DFT results

According to TPSS, L12 Fe3Ge (+1% (001) biaxial strain) has a net magnetic moment μ of 1.68 μ_B/atom. When unstrained Fe3Ge (cubic, Pm-3m) is measured, the saturation moment per atom is 1.65 μB.

According to HSE06+D3, monoclinic ordered BBr1.5I1.5 (Pm) (under an applied pressure of 6 GPa) has a mean atomic volume of 26.0 A^3/atom.